DFT results

We ran r2SCAN on the 119Sn Mössbauer spectrum of Sc4Sn3 (I-43d) and found that its δ(Sn) relative to CaSnO₃ or SnO₂ is 1.84 mm/s, its electric quadrupole splitting at the tin nucleus is -0.47 mm/s, its Vzz at the Sn nucleus is 5.62 ×10²¹ V/m² and its (Vxx − Vyy)/Vzz at the Sn site is 0.00.
We ran r2SCAN on Sc₇Y (Immm) and found that its elastic constant C11 is 102 GPa, its elastic constant C12 is 28.9 GPa, its elastic constant C13 is 20.2 GPa, its elastic constant C22 is 97.0 GPa, its elastic constant C23 is 33.3 GPa and its elastic constant C33 is 105 GPa.